Calculated properties

With r²SCAN, we obtain for Fe3V2Si (space group P63/mmc) a Vzz at the Si nucleus of -3.55 ×10²¹ V/m² and a Si-site field-gradient asymmetry parameter of 0.00.